- diamond-cubic Ge (space group Fd-3m, No. 227), substitutional Nb, at the measured lattice, charge -1, spin 1, about Td symmetry, nucleus: Ge with 4 Ge at 2.44 to 2.45 Å, 4.04 Å from the atom with the most spin, mean of 12 alike: r²SCAN on HSE06 geometries (remark: a mean over unlike nuclei or directions; the isotropic part lacks core polarization) isotropic ⁷³Ge hyperfine coupling a -9.73 MHz, axial ⁷³Ge hyperfine coupling b (A∥ = a + 2b) -0.32 MHz
- a-InGaO (In:Ga = 1:2), O atom (bonded to 3 Ga; 2.72 Å from the defect) at interstitial H (charge -1; as H on metal; nearest metals Ga at 1.5 Å, Ga at 2.5 Å, Ga at 3.0 Å, Ga at 3.1 Å and Ga at 3.3 Å): LAK on r²SCAN geometries (remark: such values missed their lab check; a learned potential made the glass; usually not the lowest form at this charge) quadrupole coupling C_Q of ¹⁷O 5.39 MHz
- the reaction MoHCp(CO)3* + H* → MoCp(CO)3* + H2* on Mo(110) precovered with 11.4 H per nm², 1.75 nm² cell: rev-vdW-DF2 (remark: this method missed its lab check on clean surfaces' barriers; it may split as it lands; the barrier may be far too high, as the path may not begin at the reactant's lowest pose; only an estimate, as no saddle converged) activation barrier from the separately adsorbed reactants 0.88 eV
- Ta(CH3)3Cl2* + Si* → Ta(CH3)3Cl* + SiCl* at the Si-terminated (10-12) facet of TaSi2 with 11.8 Si per nm² already preadsorbed, cell cross-section 1.53 nm^2: harmonic transition-state theory on RPBE//rev-vdW-DF2 (remark: the surface itself rearranges; the saddle has no imaginary mode on a rigid slab; the barrier may be too low, as DFT didn't follow the whole path; DFT didn't follow the whole path; may be too fast, as any rise to the separated fragments isn't counted) log10 of the forward rate constant in s⁻¹ (200 °C, per site at unit coverages) -4.8, log10 of the forward rate constant in s⁻¹ (300 °C, per site at unit coverages) -1.8, log10 of the forward rate constant in s⁻¹ (400 °C, per site at unit coverages) 0.2
- bare GaSb(110), reaction P (adatom) + Sb (top layer) → P (top layer) + Sb (adatom) (incorporation of an adatom), periodic surface cell, 1.58 nm²: rev-vdW-DF2//r²SCAN+rVV10 (remark: not checked against measurements; includes a rearrangement of the surface) incorporation energy (negative if favourable) -0.27 eV
- MgCl2 on HfS2 (antiparallel heterobilayer, AbC BaC stacking), site letters run upward, cations lowercase and anions uppercase, layers constrained to equal in-plane lattice constants: rev-vdW-DF2 (remark: not checked against measurements) energy relative to AbC AcB stacking 7.20 meV per unit cell, interlayer spacing between the facing atomic planes 3.117 Å, electrostatic potential step (vacuum above minus below) 74.9 mV, interlayer shear mode of rigid layers 15.4 cm-1, interlayer breathing mode of rigid layers 37.7 cm-1
- gas-phase reaction MoO(NH2)Cl3 + NH3 → MoO(NH2)2Cl2 + HCl: PW6B95-D3(BJ)//ωB97X-D3(BJ) (remark: the same calculation in ωB97M-V missed its lab check on transition metals' reaction enthalpies) reaction enthalpy at 298 K 19.6 kJ/mol
- wurtzite AlN, Zr dopant on an Al site, charge -1, spin 1, about C3v symmetry, nucleus: Al with 4 N at 1.83 to 1.90 Å, 3.2 Å from the atom with the most spin, mean of 6 alike: PBEsol on HSE06 geometries (remark: the isotropic part lacks core polarization) isotropic ²⁷Al hyperfine coupling a 10.6 MHz, axial ²⁷Al hyperfine coupling b (A∥ = a + 2b) 0.55 MHz